Simulation summary

[r²SCAN+rVV10] otherwise hydrogen-terminated Si(110) surface, reaction Si2H6(g) → SiH3* + SiH3* (dissociative adsorption) at two bonded surface atoms (bare Si and bare Si), cell cross-section 1.25 nm² parallel to the surface: zero-point correction to the activation barrier (from the adsorbed state) = -0.06 eV, zero-point correction to the transition-state energy (relative to the separated reactants) = -0.03 eV, zero-point correction to the adsorption energy before reaction = 0.03 eV, zero-point correction to the reaction energy (from the separated reactants to the product) = 0.08 eV
[r²SCAN+rVV10] OH-terminated α-cristobalite SiO₂(101), 4.9 single SiOH/nm², reaction O-H* + SiPh(OMe)3 → O-SiPh(OMe)2* + MeOH (first ligand exchange), cell cross-section 1.63 nm² parallel to the surface: zero-point correction to the activation barrier (from the adsorbed state) = -0.14 eV, zero-point correction to the transition-state energy (relative to the separated reactants) = -0.13 eV, zero-point correction to the adsorption energy before reaction = 0.01 eV, zero-point correction to the reaction energy (from the separated reactants to the separated products) = -0.04 eV
[r²SCAN+rVV10] Pt(111), with a quarter layer of O in fcc hollows (2×2), reaction Ru(dmbd)(CO)3 → Ru(dmbd)(CO)2* + CO* (dissociative adsorption; dmbd = 2,3-dimethylbutadiene), 1.07 nm² cell: zero-point correction to the activation barrier (from the adsorbed state) = -0.02 eV, zero-point correction to the transition-state energy (relative to the separated reactants) = -0.04 eV, zero-point correction to the adsorption energy before reaction = -0.01 eV, zero-point correction to the reaction energy (from the separated reactants to the product) = -0.01 eV
[r²SCAN+rVV10] otherwise H-covered Si(001)-2×1, with its top two layers of Ge, reaction Cl* + H* → HCl(g) (recombinative desorption) at neighbouring atoms of two dimers in one row (Ge-Cl and Ge-H), cell cross-section 2.36 nm² parallel to the surface (remark: the saddle may be that of another motion): zero-point correction to the activation barrier = -0.03 eV